Computed values

formula; space group; system; method; remark; result
Ga4Pt5Ba2; No. 69; Zn substituting for Ga (ZnGa), 1/12 substitution; r²SCAN; -; substitution energy E_sub 0.31 eV
In2Co; No. 140; -; HSE; -; D(E) averaged from about 0.2 eV below to about 0.2 eV above E_F 0.478 states/eV per atom
Ta2YN4; No. 63; neutral Y-site vacancy (VY), supercell size: 42 atoms; BLYP; -; D(E) averaged from about 0.4 eV below to about 0.4 eV above E_F 0.087 states/eV per atom
Sn3S4Se2; No. 12; -; GLLB-SC; doubtful; electron effective mass 0.43 m_e
PtCo5Mn6; No. 71; -; SevenNet-0 (machine-learned potential); -; atomic volume 12.9 Å3/atom
ordered HgS0.75Se0.25; No. 156; neutral S-site vacancy (VS) (site 1 of 6), 48-atom cell, μ_i = μ_i(pure element); DFT-LDA; doubtful: it includes the strain energy of another functional's geometry; formation energy 1.79 eV
Mo2NbHf3N6; No. 146; Ta substituting for Nb (TaNb), 1/4 substitution; r²SCAN; -; substitution energy E_sub 0.07 eV
Mn3Ni; I4/mmm; -; GGA-PBEsol; "doubtful; without LO-TO splitting"; highest Γ-point phonon frequency 292 1/cm
NaAuSe2; P21/c; (010) surface, 4.2 Å film; vdW-DF-cx; -; E_vac − E_VBM 4.62 eV
lead selenide; No. 194; (10-10) slab, t_film = 7.3 Å; HSE12+SOC; -; E_vac − E_VBM 5.25 eV
Co2IrW; -; thin (010)-oriented layer, t_film ≈ 9 Å, surface ∥ parent {10-10}_hex; SOGGA; -; "D(E) averaged from about 0.2 eV below to about 0.2 eV above E_F 1.151 states/eV per atom; spin polarisation in the vicinity of the Fermi level -2.78 %; highest spin moment of any atom 0.448 μB"
ordered Hf0.75Ti0.25S0.5Se1.5; No. 12; 2D sheet, 2 layers thick; DFT-LDA; -; E_vac − E_VBM 5.65 eV
MgPd9Cu2; P4/mmm; neutral Pd vacancy (site 4 of 4), 48-atom cell, from the pure elements; HSE; doubtful: it includes the strain energy of another functional's geometry; formation energy 1.29 eV
G-phase Al12Mn; -; Sb substituting for Mn (SbMn), 1/4 substitution; r2SCAN+rVV10; -; D(E) averaged from about 0.4 eV below to about 0.4 eV above E_F 0.372 states/eV per atom
ordered YSc0.75In0.25N2; No. 44; Sr substituting for Y (SrY) (site 2 of 4), 1/8 substitution; r2SCAN+D3(BJ)-ATM; doubtful; "total spin moment m_s of the cell 0.481 μB; highest spin moment of any atom 0.077 μB"
ordered ZnS0.5Se0.5; No. 25; neutral Li interstitial (Li_i), 24-atom cell, μ_i = μ_i(pure element); GGA-PBEsol; -; formation energy 0.91 eV
Al3ZnNi4; No. 123; (110) slab, t_film = 6.1 Å; r²SCAN; -; calculated band-gap energy 0.00 eV
Hf3Ba3AsP5; No. 8; -; r2SCAN+rVV10; -; formation energy from the elements -1.33 eV per atom
copper niobate; No. 2; (100) slab, t_film = 7.3 Å; MACE-MPA-0 (machine-learned potential); not the ground state; surface formation energy 0.58 J/m²
RhIrBaB2; No. 119; -; GGA-PBEsol; -; "elastic tensor component C33 129.8 GPa; elastic tensor component C44 30.67 GPa; ν_H 0.254; polycrystalline longitudinal sound velocity 4.580 km/s; polycrystalline transverse sound velocity 2.631 km/s; Debye temperature derived from elastic moduli 337.6 K"
HRhS2; No. 31; 2D sheet, 1L nanosheet; HSE06+D3; -; calculated minimum direct band gap 1.880 eV
ordered Cd0.2Hg0.6Zn0.2Te; No. 44; (100) slab, t_film = 9.1 Å; GGA-PBEsol; -; surface formation energy 0.21 J/m²
ScSrSb; No. 129; neutral Sc-on-Sb antisite (ScSb), supercell size: 24 atoms; MS-B86bl; -; D(E) averaged from about 0.4 eV below to about 0.4 eV above E_F 1.082 states/eV per atom
Hg3Zn5S4Se4; Pm; neutral Se vacancy (site 2 of 4), 32-atom cell, from the pure elements; HSE; doubtful: it includes the strain energy of another functional's geometry; formation energy 1.87 eV
Al4Co3FeMn4; No. 107; -; MACE-MPA-0 (machine-learned potential); -; atomic volume 11.7 Å3/atom
palladium diselenide; No. 205; In substituting for Pd (InPd), 1/8 substitution; HSE; doubtful: it includes the strain energy of another functional's geometry; substitution energy E_sub 0.00 eV
TiNbCoSi2; C2/m; -; GGA-PBEsol; -; atomic volume 13.7 Å3/atom
CuYMg; No. 189; Lu substituting for Y (LuY), dopant: Lu, 16.7%; HSE; -; D(E) averaged from about 0.4 eV below to about 0.4 eV above E_F 0.663 states/eV per atom
Ta6RhPt5; Immm; (001) surface, 5.9 Å film; SCAN+rVV10; -; D(E) averaged from about 0.2 eV below to about 0.2 eV above E_F 0.704 states/eV per atom
PdPt2Al; P4/mmm; -; WC; -; calculated band-gap energy 0.00 eV
Rh4PtGa5; P4/mmm; (110) surface, 4.1 Å film; DFT-LDA; -; E_vac − E_F 4.95 eV
Pb2MgSe3; No. 164; -; r²SCAN; -; "cell length a 4.184 angstrom; length of lattice vector c 20.94 angstrom"